Simulation summary

| compound | space group | system | functional | remark | result |
|---|---|---|---|---|---|
| rhodium aluminide (RhAl) | Pm-3m, no. 221 | under uniaxial tension along [111], all other stress components relaxed | r2SCAN | - | E_strain at tensile strain ε = 15% 168.2 meV per atom |
| cadmium(II) sulfide (CdS) | P6_3mc, no. 186 | wurtzite phase, under uniaxial tensile stress in the [2-1-10] direction | r2SCAN | - | E_strain at tensile strain ε = 15% 68.0 meV per atom; E_strain at tensile strain ε = 15.6% 72.7 meV per atom; E_strain at tensile strain ε = 16.2% 77.6 meV per atom; E_strain at tensile strain ε = 17.5% 87.4 meV per atom; E_strain at tensile strain ε = 19.1% 99.7 meV per atom; E_strain at tensile strain ε = 19.5% 103.3 meV per atom |
| barium metastannate (BaSnO3) | Pm-3m, no. 221 | cubic perovskite structure, stretched along [111] with the remaining stresses relaxed to zero | r2SCAN | past the first instability in r2SCAN | E_strain at tensile strain ε = 12.5% 144.5 meV per atom; E_strain at tensile strain ε = 15% 199.7 meV per atom; E_strain at tensile strain ε = 17.5% 261.0 meV per atom; E_strain at tensile strain ε = 20% 327.5 meV per atom; E_strain at tensile strain ε = 22.5% 398.1 meV per atom; E_strain at tensile strain ε = 25% 471.8 meV per atom |
| platinum cobaltate (PtCoO2) | R-3m, no. 166 | delafossite structure, in shear on (0001) along [01-10], other stresses relaxed | r2SCAN | - | elastic strain energy per atom at a shear strain of 1.4% 0.5 meV per atom; elastic strain energy per atom at a shear strain of 3.5% 3.3 meV per atom; elastic strain energy per atom at a shear strain of 7% 13.4 meV per atom; elastic strain energy per atom at a shear strain of 10.5% 30.5 meV per atom; elastic strain energy per atom at a shear strain of 14% 54.9 meV per atom; elastic strain energy per atom at a shear strain of 17.5% 87.2 meV per atom |